Calculated properties

When an O atom (bonded to 2 Ga and 1 Zn at 1.84 to 1.98 Å) in low-density amorphous InGaZnO₄ (5.24 g/cm³) (sample 2, generated by quenching, no defect introduced) is calculated with HSE06 on r2SCAN geometries (remark: such values missed their lab check; a learned potential made the glass), the nuclear quadrupole coupling constant C_Q of ¹⁷O is 5.92 MHz.
We ran LAK on r2SCAN geometries on an O atom (bonded to 1 In, 1 Ga and 1 Zn; 2.94 Å from the defect) at interstitial H (charge -1; as a hydroxyl; nearest metals Ga at 2.5 Å, Zn at 2.8 Å, In at 2.9 Å, Ga at 3.0 Å and Zn at 3.3 Å) in non-crystalline In–Ga–Zn oxide with [In]:[Ga]:[Zn] = 1:1:2 (remark: such values missed their lab check; a learned potential made the glass; metals trap two of the electrons, and in HSE06 such forms are almost never as stable as charge +1; includes a lasting rearrangement of the glass) and found that its nuclear quadrupole coupling constant C_Q of ¹⁷O is 5.10 MHz.
We ran r2SCAN on an O atom (bonded to 4 Zn; to 1 In and 3 Zn without the defect; 1.86 Å from the defect) at an O vacancy holding one H (charge +1; as H on metal; the missing O was bonded to 1 In and 4 Zn; nearest metals Zn at 1.8 Å, Zn at 2.2 Å, In at 2.2 Å, Zn at 2.6 Å and Zn at 2.7 Å) in amorphous In-Zn oxide (In:Zn = 1:5) (remark: such values missed their lab check; a learned potential made the glass) and found that its nuclear quadrupole coupling constant C_Q of ¹⁷O is -2.79 MHz and its electric field gradient asymmetry parameter is 0.12.
When an O atom (bonded to 4 In; 3.31 Å from the defect) at interstitial H (charge -1; as H on metal; nearest metals Zn at 1.6 Å, In at 2.3 Å, In at 2.5 Å, Zn at 2.8 Å and In at 3.1 Å) in amorphous In-Zn oxide (In:Zn = 1:2) is calculated with HSE06 on r2SCAN geometries (remark: such values missed their lab check; a learned potential made the glass; the structure isn't a minimum in HSE06; usually not the lowest form at this charge; includes a lasting rearrangement of the glass), the nuclear quadrupole coupling constant C_Q of ¹⁷O is 4.19 MHz.
We ran LAK on r2SCAN geometries on an O atom (bonded to 1 In and 3 Zn; 2.91 Å from the defect) at an O vacancy holding one H (charge -1; as H on metal; the missing O was bonded to 1 In and 3 Zn; nearest metals Zn at 1.6 Å, Zn at 1.8 Å, In at 2.0 Å, Zn at 2.2 Å and Zn at 3.1 Å) in non-crystalline In–Ga–Zn oxide with [In]:[Ga]:[Zn] = 5:1:6 (remark: such values missed their lab check; a learned potential made the glass; it may ionize in a larger cell; metals trap two of the electrons, and in HSE06 such forms are almost never as stable as charge +1) and found that its nuclear quadrupole coupling constant C_Q of ¹⁷O is 2.56 MHz.
When an O atom (bonded to 2 In and 1 Ga; 1.75 Å from the defect) at interstitial H (charge +1; as a hydroxyl; nearest metals In at 2.5 Å, Zn at 2.5 Å, Zn at 2.5 Å, Ga at 2.7 Å and Ga at 3.0 Å) in non-crystalline In–Ga–Zn oxide with [In]:[Ga]:[Zn] = 3:1:2 is calculated with HSE06 on r2SCAN geometries (remark: such values missed their lab check; a learned potential made the glass), the nuclear quadrupole coupling constant C_Q of ¹⁷O is 3.92 MHz.
We ran HSE06 on r2SCAN geometries on an O atom (bonded to 3 Ga; 3.11 Å from the defect) at an O vacancy holding one H (charge +1; as H on metal; the missing O was bonded to 3 Ga; nearest metals Ga at 1.7 Å, Ga at 2.0 Å, Ga at 2.0 Å, Ga at 2.9 Å and Ga at 3.1 Å) in Ga₂O₃ (amorphous) (remark: such values missed their lab check; a learned potential made the glass) and found that its nuclear quadrupole coupling constant C_Q of ¹⁷O is 6.13 MHz.
When an O atom (bonded to 3 Ga; 2.60 Å from the defect) at interstitial H (charge -1; as H on metal; nearest metals Zn at 1.7 Å, Zn at 1.8 Å, Ga at 2.5 Å, Zn at 3.1 Å and Ga at 3.3 Å) in a-GaZnO (Ga:Zn = 1:1) is calculated with r2SCAN (remark: such values missed their lab check; a learned potential made the glass; usually not the lowest form at this charge), the nuclear quadrupole coupling constant C_Q of ¹⁷O is 6.12 MHz and the electric field gradient asymmetry parameter is 0.33.
When an O atom (bonded to 3 In and 1 Ga at 1.95 to 2.44 Å) in non-crystalline In–Ga–Zn oxide with [In]:[Ga]:[Zn] = 2:1:1 (sample 4, generated by quenching, no defect introduced) is calculated with HSE06 on r2SCAN geometries (remark: such values missed their lab check; a learned potential made the glass), the nuclear quadrupole coupling constant C_Q of ¹⁷O is 3.30 MHz.
When an O atom (bonded to 3 In at 2.05 to 2.15 Å) in non-crystalline In–Ga–Zn oxide with [In]:[Ga]:[Zn] = 4:1:1 (sample 2, generated by quenching, no defect introduced) is calculated with r2SCAN with semicore states (remark: such values missed their lab check; a learned potential made the glass), the nuclear quadrupole coupling constant C_Q of ¹⁷O is 5.09 MHz.
When an O atom (bonded to 1 Ga and 3 Zn; 2.87 Å from the defect) at an O vacancy holding two H (charge +2; as one H on metal and a hydroxyl; the missing O was bonded to 2 Ga and 1 Zn; nearest metals Ga at 1.8 Å, Zn at 1.9 Å, Ga at 2.0 Å, Ga at 3.2 Å and Ga at 3.4 Å) in non-crystalline In–Ga–Zn oxide with [In]:[Ga]:[Zn] = 1:1:4 is calculated with r2SCAN (remark: such values missed their lab check; a learned potential made the glass), the nuclear quadrupole coupling constant C_Q of ¹⁷O is -3.23 MHz and the electric field gradient asymmetry parameter is 0.12.
When an O atom (bonded to 3 Ga; 3.73 Å from the defect) at interstitial H (charge -1; as a hydroxyl; nearest metals Zn at 2.4 Å, Ga at 2.4 Å, Ga at 2.9 Å, Ga at 3.1 Å and Ga at 3.6 Å) in amorphous Ga-Zn oxide (Ga:Zn = 5:1) is calculated with HSE06 on r2SCAN geometries (remark: such values missed their lab check; a learned potential made the glass; metals trap two of the electrons, and in HSE06 such forms are almost never as stable as charge +1; includes a lasting rearrangement of the glass), the nuclear quadrupole coupling constant C_Q of ¹⁷O is 5.60 MHz.
When an O atom (bonded to 1 In, 1 Ga and 1 Zn; to 1 In, 1 Ga and 2 Zn without the defect; 2.49 Å from the defect) at interstitial H (charge +1; as a hydroxyl; nearest metals Ga at 2.4 Å, Zn at 2.5 Å, Zn at 2.6 Å, Zn at 3.1 Å and Ga at 3.2 Å) in non-crystalline In–Ga–Zn oxide with [In]:[Ga]:[Zn] = 5:1:3 is calculated with LAK on r2SCAN geometries (remark: such values missed their lab check; a learned potential made the glass; includes a lasting rearrangement of the glass), the nuclear quadrupole coupling constant C_Q of ¹⁷O is -4.71 MHz.
When an O atom (bonded to 1 In, 1 Ga and 2 Zn; 3.09 Å from the defect) at an O vacancy (charge +2; the missing O was bonded to 1 In and 2 Zn; nearest metals In at 2.3 Å, Zn at 2.6 Å, Zn at 2.9 Å, Zn at 2.9 Å and Zn at 3.1 Å) in amorphous In-Ga-Zn oxide (In:Ga:Zn = 1:3:6) is calculated with r2SCAN (remark: such values missed their lab check; a learned potential made the glass), the nuclear quadrupole coupling constant C_Q of ¹⁷O is -3.17 MHz and the electric field gradient asymmetry parameter is 0.59.
We ran HSE06 on r2SCAN geometries on an O atom (bonded to 2 In and 1 Zn; 1.67 Å from the defect) at interstitial H (charge -1; as a hydroxyl; nearest metals Zn at 2.5 Å, Zn at 2.5 Å, Zn at 2.6 Å, In at 2.6 Å and In at 2.6 Å) in a-InZnO (In:Zn = 1:1) (remark: such values missed their lab check; a learned potential made the glass; metals trap two of the electrons, and in HSE06 such forms are almost never as stable as charge +1) and found that its nuclear quadrupole coupling constant C_Q of ¹⁷O is 4.06 MHz.
When an O atom (bonded to 3 In and 1 Zn; 3.08 Å from the defect) at an O vacancy (charge +2; the missing O was bonded to 2 In and 2 Zn; nearest metals Zn at 2.5 Å, Zn at 2.5 Å, In at 2.5 Å, In at 3.0 Å and Zn at 3.1 Å) in amorphous In-Ga-Zn oxide (In:Ga:Zn = 2:1:3) is calculated with HSE06 on r2SCAN geometries (remark: such values missed their lab check; a learned potential made the glass), the nuclear quadrupole coupling constant C_Q of ¹⁷O is 4.10 MHz.
We ran r2SCAN on an O atom (bonded to 3 In and 1 Ga; 3.95 Å from the defect) at interstitial H (charge +1; as a hydroxyl; nearest metals In at 2.5 Å, In at 2.7 Å, In at 2.7 Å, Ga at 2.8 Å and Ga at 2.9 Å) in amorphous In-Ga oxide (In:Ga = 3:1) (remark: such values missed their lab check; a learned potential made the glass; includes a lasting rearrangement of the glass) and found that its nuclear quadrupole coupling constant C_Q of ¹⁷O is -2.97 MHz and its electric field gradient asymmetry parameter is 0.08.
When an O atom (bonded to 1 In and 3 Zn at 1.93 to 2.45 Å) in a-InZnO (In:Zn = 2:1) (sample 1, generated by quenching, no defect introduced) is calculated with LAK on r2SCAN geometries (remark: such values missed their lab check; a learned potential made the glass), the nuclear quadrupole coupling constant C_Q of ¹⁷O is -1.46 MHz.
We ran r2SCAN on an O atom (bonded to 2 Ga and 1 Zn; 2.65 Å from the defect) at an O vacancy holding one H (charge +1; as H on metal; the missing O was bonded to 3 In and 1 Ga; nearest metals Ga at 2.1 Å, In at 2.2 Å, In at 2.3 Å, In at 2.6 Å and Zn at 3.6 Å) in non-crystalline In–Ga–Zn oxide with [In]:[Ga]:[Zn] = 3:2:1 (remark: such values missed their lab check; a learned potential made the glass; the sign means little, as η is near 1) and found that its nuclear quadrupole coupling constant C_Q of ¹⁷O is 4.11 MHz and its electric field gradient asymmetry parameter is 0.95.
When an O atom (bonded to 1 In, 1 Ga and 2 Zn; 2.93 Å from the defect) at an O vacancy holding two H (charge +2; as one H on metal and a hydroxyl; the missing O was bonded to 1 Ga and 3 Zn; nearest metals Ga at 1.7 Å, Zn at 2.1 Å, Zn at 2.2 Å, Zn at 2.7 Å and Ga at 3.0 Å) in non-crystalline In–Ga–Zn oxide with [In]:[Ga]:[Zn] = 1:3:2 is calculated with r2SCAN (remark: such values missed their lab check; a learned potential made the glass; includes a lasting rearrangement of the glass), the nuclear quadrupole coupling constant C_Q of ¹⁷O is -2.90 MHz and the electric field gradient asymmetry parameter is 0.11.